Computed values

ordered In0.5Al0.5N (R3m), -1.5% (10-10) biaxial strain by SevenNet-0 (machine-learned potential) -> E_strained − E_unstrained 5.826 meV atom⁻¹, average in-plane normal stress (+ tensile, − compressive) -4.762 GPa
YAlF6 (Fm-3m), +1.5% (001) biaxial strain by PET-OMat-S (machine-learned potential) -> E_strained − E_unstrained 5.495 meV atom⁻¹, average in-plane normal stress (+ tensile, − compressive) 3.491 GPa
CaCuTeF (P4/nmm), -0.75% (001) biaxial strain by LAK -> E_strained − E_unstrained 0.724 meV atom⁻¹, average in-plane normal stress (+ tensile, − compressive) -0.749 GPa
InBiO4 (Cmmm), -1.5% biaxial strain in the (001) plane by SevenNet-l3i5 (machine-learned potential) -> E_strained − E_unstrained 3.875 meV atom⁻¹, average in-plane normal stress (+ tensile, − compressive) -3.002 GPa
Mn2CoZn (P4mm), -0.75% (100) biaxial strain by PET-OMat-S (machine-learned potential) -> E_strained − E_unstrained -0.440 meV atom⁻¹, average in-plane normal stress (+ tensile, − compressive) -1.063 GPa
ZnTiN2 (I-42d), +3% biaxial strain in the (001) plane by GGA-PBEsol -> E_strained − E_unstrained 9.640 meV atom⁻¹, average in-plane normal stress (+ tensile, − compressive) 4.460 GPa
cubic boron nitride, biaxially strained by +1% in the (111) plane, cell otherwise fixed by GFN1-xTB (tight binding) -> E_strained − E_unstrained 3.828 meV atom⁻¹, average in-plane normal stress (+ tensile, − compressive) 10.18 GPa
HfMoGe (Pnma), +0.5% uniaxial strain along [010] by SevenNet-l3i5 (machine-learned potential) -> E_strained − E_unstrained 0.088 meV atom⁻¹, uniaxial stress (tension positive) 0.322 GPa
In3AlP2As2 (Amm2), uniaxial [001] strain of +1% by r2SCAN+D3(BJ) -> E_strained − E_unstrained 0.492 meV atom⁻¹, uniaxial stress (tension positive) 0.631 GPa
TlSiS3 (P-31m), biaxially strained by +1.5% in the (0001) plane, cell otherwise fixed by rVV10 -> E_strained − E_unstrained 3.539 meV atom⁻¹, average in-plane normal stress (+ tensile, − compressive) 1.564 GPa
CuPt-ordered Ga0.5Al0.5As, -1.5% (0001) biaxial strain by SevenNet-0 (machine-learned potential) -> E_strained − E_unstrained 4.237 meV atom⁻¹, average in-plane normal stress (+ tensile, − compressive) -1.950 GPa
chalcopyrite-type CuPN2, uniaxial [001] strain of +0.8% by GGA-PBEsol -> E_strained − E_unstrained 0.395 meV atom⁻¹, uniaxial stress (tension positive) 1.772 GPa
chalcopyrite copper gallium selenide (I-42d), uniaxial [100] strain of +0.8% by r2SCAN+D3(BJ)-ATM -> E_strained − E_unstrained 0.240 meV atom⁻¹, uniaxial stress (tension positive) 0.449 GPa
8H-silicon carbide, uniaxial [1-100] strain of +1.5% by GGA-PBEsol -> E_strained − E_unstrained 3.304 meV atom⁻¹, uniaxial stress (tension positive) 6.809 GPa
silicon (C2/m), +4.5% (001) biaxial strain by PET-OMAD-S (machine-learned potential) -> E_strained − E_unstrained 36.04 meV atom⁻¹, average in-plane normal stress (+ tensile, − compressive) 5.879 GPa
Nb2FePtSn2 (I-42d), -1.5% (100) biaxial strain by r²SCAN -> E_strained − E_unstrained 7.902 meV atom⁻¹, average in-plane normal stress (+ tensile, − compressive) -4.530 GPa
Cd2ZnSeTe2 (I-4m2), +3.6% shear, axes [001] and [100] by DFT-LDA -> E_strained − E_unstrained 2.993 meV atom⁻¹, shearing stress 0.920 GPa
K3AlP2 (Ibam), +0.8% (001) biaxial strain by vdW-DF-cx -> E_strained − E_unstrained 0.540 meV atom⁻¹, average in-plane normal stress (+ tensile, − compressive) 0.373 GPa
Be6S5O (P31m), +0.8% (0001) biaxial strain by r2SCAN+D3(BJ) -> E_strained − E_unstrained 1.384 meV atom⁻¹, average in-plane normal stress (+ tensile, − compressive) 2.140 GPa
CsKZrF6 (P312), -3% (10-10) biaxial strain by GGA-PBEsol -> E_strained − E_unstrained 2.708 meV atom⁻¹, average in-plane normal stress (+ tensile, − compressive) -0.638 GPa
Ge6SSeTe4 (P3m1), -1% (0001) biaxial strain by rVV10 -> E_strained − E_unstrained 1.417 meV atom⁻¹, average in-plane normal stress (+ tensile, − compressive) -0.836 GPa
alpha-magnesium sesquicarbide, -1.2% (001) biaxial strain by r2SCAN+rVV10 -> E_strained − E_unstrained 2.446 meV atom⁻¹, average in-plane normal stress (+ tensile, − compressive) -2.545 GPa
SrPdH6 (R-3m), uniaxial [0001] strain of -0.75% by MACE-MPA-0 (machine-learned potential) -> E_strained − E_unstrained 0.075 meV atom⁻¹, uniaxial stress (tension positive) -0.308 GPa
Ag2HgGeS3Te (Cm), +3% (001) biaxial strain by optPBE-vdW -> E_strained − E_unstrained 4.746 meV atom⁻¹, average in-plane normal stress (+ tensile, − compressive) 0.965 GPa
Ba3Lu4O9 (R3), +1.5% uniaxial strain along [1-100] by r²SCAN -> E_strained − E_unstrained 1.872 meV atom⁻¹, uniaxial stress (tension positive) 2.480 GPa
Zn3PI3 (Pm), uniaxial [100] strain of -1.2% by r²SCAN -> E_strained − E_unstrained 0.855 meV atom⁻¹, uniaxial stress (tension positive) -0.770 GPa
Sn2Si7C (R3m), +0.75% biaxial strain in the (0001) plane by GFN1-xTB (tight binding) -> E_strained − E_unstrained 1.094 meV atom⁻¹, average in-plane normal stress (+ tensile, − compressive) 1.180 GPa
Al4NP2Sb (P-4m2), +1.6% (110) biaxial strain by AM05 -> E_strained − E_unstrained 4.122 meV atom⁻¹, average in-plane normal stress (+ tensile, − compressive) 2.164 GPa
KBrCl2 (R-3m), +1.5% shear, axes [1-100] and [0001] by r²SCAN -> E_strained − E_unstrained -0.010 meV atom⁻¹, shearing stress -0.006 GPa
Ir2SnPb3 (Pn-3m), +1.5% shear, axes [001] and [110] by optB88-vdW -> E_strained − E_unstrained 0.186 meV atom⁻¹, shearing stress 0.247 GPa
beta-tungsten disilicide, biaxially strained by +2% in the (10-10) plane, cell otherwise fixed by r2SCAN+D3(BJ) -> E_strained − E_unstrained 19.50 meV atom⁻¹, average in-plane normal stress (+ tensile, − compressive) 11.30 GPa
ZnGeO3 (Amm2), +2% uniaxial strain along [010] by GGA-PBEsol -> E_strained − E_unstrained 3.312 meV atom⁻¹, uniaxial stress (tension positive) 3.959 GPa